Calculated properties

MoO2Cl2(a) → MoO2Cl(a) + Cl(a) on Si-terminated t-MoSi2(112) predosed to a coverage of 7.3 H atoms/nm², slab cell with a surface area of 1.24 nm²; RPBE//rev-vdW-DF2 (remark: the surface itself rearranges; the layer rearranges into a higher form than its reference, and a lower one may exist; an adsorbed state may be short-lived; it may split as it lands); activation barrier relative to the adsorbed reactant 0.14 eV
hydroxylated α-cristobalite SiO2(101) (single silanols, 4.9 OH/nm²), band of the Si-O stretch of O bonded to In and Si (one mode per cell) at the reacting site before the step In-O-H* + HfCl4 → In-O-HfCl3* + HCl (earlier: InMe3 binds at O-H and loses Me as CH4, then H2O replaces the grafted group's Me with OH, releasing CH4 (twice)), 1.6 nm² per periodic cell; DFT-PBEsol (remark: such values missed their lab check in r2SCAN+rVV10); ν̃_harm 1018 cm⁻¹
cubic diamond (C), substitutional Re dopant, charge 0, spin 1/2, about D2d symmetry, nucleus: C with 4 C at 1.52 to 1.55 Å, 3.93 Å from the atom with the most spin, mean of 4 alike; PBEsol on HSE06 geometries; isotropic ¹³C hyperfine coupling constant 4.66 MHz; dipolar ¹³C hyperfine coupling constant T (A∥ = a_iso + 2T) 0.86 MHz; site spin magnetisation (Voronoi-cell integration) 0.006 electrons
hydroxylated (0001) surface of wurtzite ZnO with 5.6 bridging OH groups per nm², Cl atom (bonded to Zn of the surface; accepting an H bond from O) of reacted SiHCl3 (split into Cl2HSi (on O) and Cl (on Zn)), adsorbate coverage of 0.92 per nm²; PBEsol ΔSCF on r²SCAN+rVV10 geometries (remark: its lab check passed, but had no case like this; the slab has an unscreened polarization field; the slab's own field lowers the top's lines by roughly 0.2 eV against the substrate's; other products may be lower); Cl 2p3/2 binding energy (referenced to the vacuum level of the adsorbate-free surface, calibrated to one measured line) 201.32 eV
Nb_4 on α-Al2O3(0001) with 15.3 μ-OH per nm² (hydroxylated surface), lowest-energy geometry found, no chemical reaction with the support; DFT-PBEsol (remark: the same calculation in r2SCAN+rVV10 missed its lab check; rests on an intact structure that is metastable against reacting with the surface; the program warned about an electronic state); Eb/n relative to isolated gas-phase atoms (positive = bound) 4.58 eV
bilayer of PtSSe (Se-Pt-S from the bottom) on H-MoTe2 in AbA AbC stacking, stacking listed bottom to top, anions in uppercase, layers strained to a common in-plane lattice constant; optB86b-vdW (remark: not checked against measurements); electrostatic potential offset between vacuum plateaus (top minus bottom) -793.2 mV
HfSSe (Se-Hf-S from the top) on ZrS2 in the AbC AbC stacking, stacking listed bottom to top, anions in uppercase, layers strained to a common in-plane lattice constant; rev-vdW-DF2 (remark: not checked against measurements; sensitive to the choice of valence shells); interlayer distance between facing atomic planes 2.930 Å
wurtzite GaN in P63mc, complex formed by a substitutional Mg impurity at the Ga site and a substitutional Mg impurity at the Ga site, most favourable atomic arrangement for each defect charge; DFT-HSE06 (remark: the pair may not be bound; not checked against measurements); defect level E(-1/-2) − Ev, hydrostatic strain with ΔV/V₀ = -1.5% 0.912 eV; defect level E(-1/-2) − Ev, hydrostatic strain with ΔV/V₀ = +1.5% 0.916 eV; thermodynamic transition level ε(-1/-2) relative to the valence band maximum under -2% biaxial strain in the (001) plane 0.820 eV; thermodynamic transition level ε(-1/-2) relative to the valence band maximum under +2% biaxial strain in the (001) plane 0.894 eV; (-1/-2) charge transition level above the VBM at -1% strain under uniaxial stress along [100], most favorable defect orientation 0.860 eV; (-1/-2) charge transition level above the VBM at +1% strain under uniaxial stress along [100], most favorable defect orientation 0.900 eV
H diffusion along the coincidence interface of Ru(0001) with bcc Ta(110), coincidence lattice with 6:5 surface cells, θ = 19.5°, ε(Ta) = 0.2%, -1.8%; DFT-r2SCAN (remark: this method missed its lab check; an idealized interface; the defect probably lies lower away from the interface; a lower state lies just beyond the searched zone); energy penalty for interstitial occupancy by H relative to its most stable state there 0.00 eV
N1 Nb1 in Fm-3m, constant hydrostatic P = 8 GPa, tension ∥ [100], other σij relaxed, σ and ε referenced to the state under P alone; RPBE (remark: in r2SCAN the structure is unstable, or nearly so, even before it's strained); Cauchy stress at 1% tensile strain 6.15 GPa; Cauchy stress at 2.5% tensile strain 13.6 GPa; Cauchy stress at 5% tensile strain 22.4 GPa; Cauchy stress at 7.5% tensile strain 27.3 GPa; Cauchy stress at 10% tensile strain 30.1 GPa; Cauchy stress at 12.5% tensile strain 31.1 GPa
gaseous Rh(CH3S)Cl2; ωB97M-V//ωB97X-D3(BJ); spin multiplicity M of the ground electronic state 3
BN in P63/mmc, layered hexagonal structure, in shear on (0001) along [2-1-10], other stresses relaxed; r²SCAN+rVV10; gap between the layers (at 12.2% shear strain) 3.293 Å; gap between the layers (at 14% shear strain) 3.300 Å
a-HfO2/a-SiO2 between TiN(001) electrodes with 1.7 extra O atoms per nm², Si atom (bonded to 3 O at 1.64 to 1.65 Å and 1 N at 1.67 Å; bonded to the added N; 3.6 Å into the amorphous SiO2 from the electrode's outer plane) at N on O's site (2.1 Å into the amorphous SiO2 from the electrode's outer plane) in a stack; r²SCAN ΔSCF (remark: atoms' shifts narrowly missed their lab check; one small model of the interface; the stack has a lower, rebuilt form; the frozen core made Si's shifts 12% too large in test molecules); defect-induced shift in the Si 2p binding energy of the same atom -0.91 eV
gaseous V(tBu)Cl3⁻, triplet, rearranged, anion of: (tert-butyl)trichlorovanadium; ωB97X-D3(BJ); smallest V–C separation 2.049 Å; smallest V–Cl separation 2.271 Å
amorphous In-Ga-Zn-O (In:Ga:Zn = 2:3:1), O atom (bonded to 1 In and 2 Ga; 3.95 Å from the defect) at an O vacancy (charge 0; the missing O was bonded to 2 In and 2 Ga; nearest metals Ga at 1.6 Å, In at 2.0 Å, In at 2.2 Å, Ga at 2.2 Å and Zn at 3.5 Å); DFT-r2SCAN (remark: such values missed their lab check; a learned potential made the glass); NQCC C_Q for ¹⁷O 5.80 MHz; asymmetry parameter of the nuclear quadrupole interaction 0.42
tetragonal (P42/nmc) HfO2 co-doped with 9.38 at.% Ga and 9.38 at.% V (cation basis), no applied stress, one SQS realization with cell contents Hf26Ga3V3O64; DFT-HSE06 (remark: not checked against measurements; the tetragonal cell is distorted, and is tetragonal only on average); average high-frequency dielectric constant ε∞ 4.48
O vacancy near an interface of the HfO2/SiO2/Si(110) stack, 0.5 Å into the amorphous SiO2 from interface 1, the upper (110) face of Si against SiO2, total charge +1, reaction: among the atoms of Si-H-Si, a step that breaks Si-H and forms Si-Si and O-H; DFT-r2SCAN (remark: one path at one site in one model; a more direct path may be much lower; more than one step, with one saddle converged; the products have a lower arrangement; not checked against measurements); energy of the transition state relative to the final state 1.12 eV
Al3 Cu2 in P-3m1, unsupported (0001) film with a thickness of 0.5 nm, made, 5-atomic-layer slab, both surfaces Al-terminated, unrelaxed spacing of 0.95 Å to the subsurface Cu layer, T = 300 K, transport along [1-100]; PBEsol on rescaled r²SCAN geometries (remark: not checked against measurements); ballistic conductance normalised to width 7.32 G₀/nm; Sharvin conductance per unit cross section GSh/A 1.14 ×10¹⁵ S/m²; ballistic conductance per area normalized to the bulk value 1.92; σ/σ_bulk in the constant relaxation time approximation with τ = τ_bulk 1.96
a free-standing (010) film of 6 cation layers cut from polar orthorhombic (Pca21) Hf0.5Zr0.5O2, polar axis c, Hf and Zr in alternate planes, 2×1 cell, bare, doped with 1 Ge for Hf per 53 Å² cell, dopants in the outermost cation layer; LDA on r²SCAN+rVV10 geometries (remark: the same calculation in r2SCAN+rVV10 missed its lab check); E(Ge at site) − E(Ge at mid-film), negative if favorable -0.681 eV per Ge
amorphous Ta2O5 with 4.7 OH groups/nm², surface Ta atom (bonded to 6 O; 3.8 Å below the adsorbate-free surface's top heavy atom) beside the adsorbed product of the step O-H* + O-Ta(NtBu)(NEt2)2* → (O)2Ta(NtBu)(NEt2)* + HNEt2 (earlier: Ta(NtBu)(NEt2)3 binds at O-H and loses NEt2 as HNEt2), adsorbate coverage of 0.79 per nm²; r²SCAN ΔSCF on r²SCAN+rVV10 geometries (remark: its lab check passed, but had no case like this; one small patch, and a learned potential made the glass; the surface is metastable, as it has a lower form; its calibration, in a metal, may not carry over; the product may have lower forms; less sure for a transition metal in a compound); Ta 4f7/2 binding energy (referenced to the vacuum level of the adsorbate-free surface, calibrated to one measured line) 31.02 eV
InP (F-43m) with Hg on 6.25% of the In sites (1.2×10²¹ cm⁻³), periodic array of neutral dopants, at the undoped r2SCAN+rVV10 lattice, no spin-orbit coupling; HSE06 on r²SCAN geometries (remark: not checked against measurements); doping-induced valence band edge shift (aligned at the host cores) 0.189 eV; fraction of spectral weight preserved at the valence band edge 94 %; Hg character at the top of the valence band 5.0 %; ΔEC on doping (host-core aligned) 0.044 eV; conduction-band-edge spectral weight after doping 100 %; mercury character of the conduction band edge 2.4 %
4H-SiC, substitutional Cd impurity at the Si site, 4H polytype, charge 0, spin 1, on the hexagonal site of Si, about Cs symmetry, nucleus: Si with 4 C at 1.84 to 1.89 Å, 1.84 Å from the atom with the most spin, mean of 2 alike; DD-PBE0 on HSE06 geometries (remark: the isotropic part lacks core polarization); ²⁹Si Fermi contact term 8.98 MHz; A_dip(²⁹Si) (A∥ = A_iso + 2A_dip) -0.23 MHz
polar orthorhombic (Pca21) Hf0.5Zr0.5O2, (101) film at +1% biaxial strain, one quasi-random Hf16Zr16O64 cell, uniform polarization reversal with oxygen crossing the cation planes, through Pbcm; r²SCAN+rVV10 (remark: not checked against measurements); ferroelectric switching barrier 167.5 meV per formula unit; spontaneous polarization Ps (half the switched charge along c) 68.6 μC/cm²; out-of-plane spontaneous polarization 48.9 μC/cm²
beta-Ga2O3, complex formed by a substitutional Li impurity at the Ga site and a substitutional Si impurity at the Ga site, most favourable atomic arrangement for each defect charge; DFT-HSE06 (remark: not checked against measurements); minimum principal component of the elastic dipole tensor, charge state -1, Fermi level at the valence band maximum (positive for expansion) -3.1 eV; middle eigenvalue of the elastic dipole tensor, charge state -1, EF at the valence band maximum (positive for lattice expansion) -2.1 eV; largest eigenvalue of the defect force-dipole tensor at charge -1, with the Fermi level at the valence band edge (positive when the defect expands the lattice) 0.0 eV
amorphous indium zinc oxide with an atomic In:Zn ratio of 1:1, O atom (bonded to 4 In; 3.91 Å from the defect) at an O vacancy with one H 4.6 Å away (charge -1; as H on metal; the missing O was bonded to 3 In and 1 Zn; the metals nearest to the vacant site are In at 1.7 Å, In at 2.3 Å, In at 2.5 Å, In at 2.5 Å and Zn at 3.5 Å); LAK on r²SCAN geometries (remark: such values missed their lab check; a learned potential made the glass; it may ionize in a larger cell; metals trap two of the electrons, and in HSE06 such forms are almost never as stable as charge +1); NQCC C_Q for ¹⁷O -2.21 MHz
LaLuO3 with the perovskite structure, biaxially strained (111) film, ε = -2%, space group P21/c, pseudo-cubic frame with a ≤ b ≤ c; PBEsol on r²SCAN+rVV10 geometries (remark: not checked against measurements); mean Born effective charge Z*aa of La 3.82 e; average Z*bb(La) 4.31 e; average Born effective charge of La along the c axis 4.31 e; mean Born effective charge Z*aa of Lu 3.80 e; average Z*bb(Lu) 3.86 e; average Born effective charge of Lu along the c axis 3.86 e
single Mn adatom on NH-covered TiN(111) (θ_NH = 1 ML, occupying the next N layer's sites); transition-state theory on r²SCAN+rVV10 (remark: this method missed its lab check on barriers; functionals disagree on its spin; an idealized termination); hopping rate per path in the easiest direction at 25 °C 1100 s⁻¹; hopping rate per path in the easiest direction at 100 °C 96000 s⁻¹; hopping rate per path in the easiest direction at 250 °C 1.5e+07 s⁻¹; hopping rate per path in the easiest direction at 400 °C 2.5e+08 s⁻¹
monoclinic HfO2(-111) hydroxylated to 2.3 bridged and 2.3 terminal OH groups/nm², Zn atom (bonded to 2 O of the surface) of the adsorbed product of the step O-H* + O-ZnEt* → (O)2Zn* + C2H6 (earlier: ZnEt2 binds at O-H and loses Et as C2H6), adsorbate coverage of 0.76 per nm²; r²SCAN on r²SCAN+rVV10 geometries (remark: the product may have lower forms); atoms-in-molecules (AIM) charge on Zn in the ground state 1.15 e; final-state Bader charge of Zn, including the core-hole charge 1.71 e; ΔN_Bader of the adsorbate (core-hole state minus ground state, overestimates charge transfer) 0.43
clean AlSb(110) surface, reaction Sb(CH3)3(g) → Sb(CH3)2* + CH3* (dissociative adsorption; Sb(CH3)2 goes to the Sb atom and CH3 to the Al atom) at two bonded surface atoms (bare Al and bare Sb), in-plane supercell area 1.61 nm²; RPBE//r²SCAN+rVV10 (remark: r2SCAN+rVV10 missed its lab check on barriers; a higher saddle may lie on the way); barrier height referenced to the adsorbed state 1.60 eV; ETS − E(separated reactants) 1.28 eV; ΔE‡_rev 1.94 eV
CCHCHCHC* dissociation to CCHCCHC* + H* over Si-terminated TiSi(210) (lattice constants b < c < a); harmonic transition-state theory on RPBE//rev-vdW-DF2; log10 of the forward rate coefficient in s⁻¹ at 200 °C 1.7; log10 of the forward rate coefficient in s⁻¹ at 300 °C 3.7; log10 of the forward rate coefficient in s⁻¹ at 400 °C 5.1; common logarithm of the rate constant of the back reaction in s⁻¹ per site, at 300 °C and unit coverages 6.9
gaseous ZrCl3(NiPr2)⁺, doublet, cation of: trichloro(diisopropylamido)zirconium; ωB97X-D3(BJ); center–ligand internuclear distance R(Zr–Cl) 2.286 Å; r(Zr-N) 2.219 Å; smallest ∠(Cl–Zr–Cl) 107 deg; maximum bond angle θ(Cl-Zr-Cl) 114 deg; smallest angle subtended at zirconium by its chlorine and nitrogen neighbours 106 deg; largest ∠Cl–Zr–N 111 deg
amorphous indium gallium oxide with an atomic In:Ga ratio of 1:1, In atom (neighbours O at 2.06, 2.08, 2.08, 2.17 and 2.18 Å; nearest metal In at 3.27 Å; 2.61 Å from the defect) at interstitial H (charge +1; as a hydroxyl; nearest metals In at 2.5 Å, In at 2.6 Å, In at 2.7 Å, Ga at 2.8 Å and Ga at 2.8 Å); HSE06 ΔSCF on r²SCAN geometries (remark: not checked against measurements; a learned potential made the glass; includes a lasting rearrangement of the glass; without the cell's charged background, about 0.2 eV higher per unit of positive charge); In 3d binding energy relative to the average for indium in the defect-free film 0.37 eV